First-principles data

At the r2SCAN+rVV10 level, antipolar Pbca-HfO2 with 6.25% of the host cations replaced by yttrium and 6.25% by niobium (unstressed, disorder represented by a single Hf28Y2Nb2O64 quasirandom cell) shows a mean net Bader charge of Y of 2.25 e, a mean net Bader charge of Hf of 2.73 e, a mean net Bader charge of Nb of 2.89 e and a mean net Bader charge of O of -1.35 e.
At the r2SCAN+rVV10 level, antipolar orthorhombic (Pbca) HfO2 with Y on 3.12% of the cation sites, Gd on 3.12% of the cation sites and compensating vacancies on 1.56% of the O sites (stress-free, one quasi-random Hf30YGdO63 cell) shows a mean net Bader charge of Y of 2.25 e, a mean net Bader charge of Hf of 2.73 e, a mean net Bader charge of Gd of 2.18 e and a mean net Bader charge of O of -1.37 e.
At the r2SCAN+rVV10 level, polar orthorhombic (Pca21) Hf0.5Zr0.5O2 with Y on 6.25% of the cation sites and Ta on 6.25% of the cation sites ((001) film, biaxial strain ε = 0%, one quasi-random cation arrangement in a Hf14Zr14Y2Ta2O64 cell) shows a mean net Bader charge of Y of 2.25 e, a mean net Bader charge of Hf of 2.73 e, a mean net Bader charge of Zr of 2.69 e, a mean net Bader charge of Ta of 3.04 e and a mean net Bader charge of O of -1.35 e.
According to r2SCAN+rVV10, Y-doped, O-deficient tetragonal Hf0.5Zr0.5O2 (P42/nmc) with Y on 6.25% of cation sites and compensating vacancies on 1.56% of O sites (on a (001) polar-phase template at -2% epitaxial strain, in its own energetically favored orientation, one Hf15Zr15Y2O63 quasirandom configuration) has a mean net Bader charge of Y of 2.26 e, a mean net Bader charge of Hf of 2.73 e, a mean net Bader charge of Zr of 2.70 e and a mean net Bader charge of O of -1.36 e.
According to r2SCAN+rVV10, Y-doped polar orthorhombic ZrO2 (Pca2₁) with Y on 6.25% of cation sites and charge-compensating vacancies on 1.56% of O sites ((111) film, biaxial strain ε = -1%, one quasi-random cation arrangement in a Zr30Y2O63 cell) has a mean net Bader charge of Y of 2.24 e, a mean net Bader charge of Zr of 2.69 e and a mean net Bader charge of O of -1.35 e.
At the r2SCAN+rVV10 level, antipolar Pbca-ZrO2 with 6.25% of the host cations replaced by yttrium and 1.56% of the oxygen sites left vacant to compensate (unstressed, disorder represented by a single Zr30Y2O63 quasirandom cell) shows a mean net Bader charge of Y of 2.23 e, a mean net Bader charge of Zr of 2.69 e and a mean net Bader charge of O of -1.35 e.
According to r2SCAN+rVV10, charge-compensated Y/Sc co-doped polar orthorhombic ZrO2 (Pca2_1) with Y on 6.25% and Sc on 6.25% of cation sites and vacancies on 3.12% of O sites (unstressed, disorder represented by a single Zr28Y2Sc2O62 quasirandom cell) (remark: a more distorted form of the stress-free polar phase is lower) has a mean net Bader charge of Y of 2.24 e, a mean net Bader charge of Zr of 2.68 e, a mean net Bader charge of Sc of 2.12 e and a mean net Bader charge of O of -1.35 e.
According to r2SCAN+rVV10, antipolar Pbca Hf0.5Zr0.5O2 co-doped with 3.12% Y and 3.12% Ga on the cation sublattice and charge-compensated by 1.56% vacancies on the O sublattice (unstressed, disorder represented by a single Hf15Zr15YGaO63 quasirandom cell) has a mean net Bader charge of Y of 2.25 e, a mean net Bader charge of Hf of 2.73 e, a mean net Bader charge of Zr of 2.68 e, a mean net Bader charge of Ga of 2.00 e and a mean net Bader charge of O of -1.36 e.
At the r2SCAN+rVV10 level, monoclinic (P21/c) Hf0.5Zr0.5O2 with Y on 3.12% of the cation sites and H on 1.56% of the anion sites (stress-free, one quasi-random Zr16Hf15YO63H cell) shows a mean net Bader charge of Y of 2.22 e, a mean net Bader charge of Hf of 2.72 e, a mean net Bader charge of Zr of 2.68 e, a mean net Bader charge of O of -1.35 e and a mean net Bader charge of H of -0.64 e.
According to r2SCAN+rVV10, Y-doped polar orthorhombic Hf0.5Zr0.5O2 (Pca2₁) with Y on 12.5% of cation sites and charge-compensating vacancies on 3.12% of O sites ((001) film, biaxial strain ε = 0%, one quasi-random cation arrangement in a Hf14Zr14Y4O62 cell) has a mean net Bader charge of Y of 2.25 e, a mean net Bader charge of Hf of 2.72 e, a mean net Bader charge of Zr of 2.68 e and a mean net Bader charge of O of -1.37 e.
According to r2SCAN+rVV10, antipolar Pbca ZrO2 co-doped with 12.5% Y and 6.25% Si on the cation sublattice and charge-compensated by 3.12% vacancies on the O sublattice (unstressed, disorder represented by a single Zr26Y4Si2O62 quasirandom cell) has a mean net Bader charge of Y of 2.26 e, a mean net Bader charge of Zr of 2.68 e, a mean net Bader charge of Si of 3.30 e and a mean net Bader charge of O of -1.38 e.
At the r2SCAN+rVV10 level, monoclinic (P21/c) Hf0.25Zr0.75O2 with Y on 12.5% of the cation sites and compensating vacancies on 3.12% of the O sites (stress-free, one quasi-random Zr21Hf7Y4O62 cell) shows a mean net Bader charge of Y of 2.24 e, a mean net Bader charge of Zr of 2.67 e, a mean net Bader charge of Hf of 2.72 e and a mean net Bader charge of O of -1.36 e.
At the r2SCAN+rVV10 level, polar orthorhombic (Pca21) ZrO2 with Y on 12.5% of the cation sites and Ta on 12.5% of the cation sites (unstressed, disorder represented by a single Zr24Y4Ta4O64 quasirandom cell) shows a mean net Bader charge of Y of 2.25 e, a mean net Bader charge of Zr of 2.69 e, a mean net Bader charge of Ta of 3.03 e and a mean net Bader charge of O of -1.34 e.
According to r2SCAN+rVV10, tetragonal (P42/nmc) HfO2 with Y on 6.25% of the cation sites and compensating vacancies on 1.56% of the O sites (clamped to the polar phase's (111) plane at +3% biaxial strain, in its own lowest orientation, one quasi-random Hf30Y2O63 cell) (remark: the tetragonal cell is distorted, and is tetragonal only on average) has a mean net Bader charge of Y of 2.26 e, a mean net Bader charge of Hf of 2.73 e and a mean net Bader charge of O of -1.37 e.
At the r2SCAN+rVV10 level, monoclinic (P21/c) HfO2 with Y on 6.25% of the cation sites, compensating vacancies on 1.56% of the O sites and uncompensated vacancies on 3.12% of the O sites (stress-free, one quasi-random Hf30Y2O61 cell) shows a mean net Bader charge of Y of 2.22 e, a mean net Bader charge of Hf of 2.63 e and a mean net Bader charge of O of -1.37 e.
At the r2SCAN+rVV10 level, yttrium-doped Hf0.5Zr0.5O2, monoclinic P21/c polymorph, 6.25% cation-site substitution, 1.56% of O sites vacant as compensation (unstressed, disorder represented by a single Hf15Zr15Y2O63 quasirandom cell) shows a mean net Bader charge of Y of 2.24 e, a mean net Bader charge of Hf of 2.72 e, a mean net Bader charge of Zr of 2.68 e and a mean net Bader charge of O of -1.36 e.
At the r2SCAN+rVV10 level, charge-compensated Y/Sc co-doped polar orthorhombic HfO2 (Pca2_1) with Y on 6.25% and Sc on 6.25% of cation sites and vacancies on 3.12% of O sites (unstressed, disorder represented by a single Hf28Y2Sc2O62 quasirandom cell) shows a mean net Bader charge of Y of 2.24 e, a mean net Bader charge of Hf of 2.72 e, a mean net Bader charge of Sc of 2.12 e and a mean net Bader charge of O of -1.37 e.